Calculations on Mg on Mo's site in free-standing monolayer 2H-MoSe2 with DFT-HSE06 (remark: not checked against measurements) yield a formation energy when neutral (from hcp Mg and bcc Mo) of 3.33 eV. With DFT-HSE06, we obtain for the Ta-on-W substitutional defect in unsupported monolayer 2H-WSe2 subjected to 2% equibiaxial compression (remark: depends on the cell's size; a lower bound, as the guest's own compounds aren't counted; not checked against measurements) a formation energy when neutral (W-rich, with Ta from bcc Ta) of -0.54 eV and a formation energy when neutral (Se-rich, with Ta from bcc Ta) of -2.44 eV. With DFT-HSE06, we obtain for Zr on S's site in free-standing monolayer 2H-WS2 (remark: a lower bound, as the guest's own compounds aren't counted; not checked against measurements) a formation energy when neutral (W-rich, with Zr from hcp Zr) of 1.33 eV and a formation energy when neutral (S-rich, with Zr from hcp Zr) of 2.71 eV. With r2SCAN+rVV10, we obtain for an adatom of Ni on free-standing monolayer GeS (puckered) (remark: the same atoms are lower as another defect; not checked against measurements) a formation energy when neutral (from fcc Ni) of 1.38 eV. With DFT-HSE06, we obtain for Pd adsorbed on free-standing monolayer 1T-ZrSe2 (remark: a hybrid suits the metal reservoir poorly; not checked against measurements) a formation energy when neutral (from fcc Pd) of 0.00 eV. Calculations on S-site Al in free-standing 1T-HfS2 single layer with r2SCAN+rVV10 (remark: depends on the cell's size; not checked against measurements) yield a formation energy when neutral (from fcc Al and α-S) of 4.99 eV. With rev-vdW-DF2, we obtain for a single Ga-for-B substitution adjacent to adsorbed atomic hydrogen in a monolayer of hexagonal BN in vacuum (remark: depends on the cell's size; a lower bound, as the guest's own compounds aren't counted; not checked against measurements) a formation energy when neutral (B-rich, with Ga from solid Ga and H from H2 gas) of 4.63 eV and a formation energy when neutral (N-rich, with Ga from solid Ga and H from H2 gas) of 2.08 eV.